Computed values

According to PBEsol, antipolar orthorhombic (Pbca) ZrO2 with Mn on 3.12% of the cation sites and compensating vacancies on 1.56% of the O sites (stress-free, one quasi-random Zr31MnO63 cell) (remark: not checked against measurements) has an energy relative to the polar orthorhombic Pca2_1 phase of -8.1 meV per formula unit.

According to PBEsol, the antipolar Pbca polymorph of ZrO2 containing 3.12% gallium in its cation sublattice and 1.56% fluorine in its anion sublattice (fully relaxed Zr31GaO63F supercell, one special quasi-random structure) (remark: not checked against measurements) has an energy relative to the polar orthorhombic Pca2_1 phase of -6.0 meV per formula unit.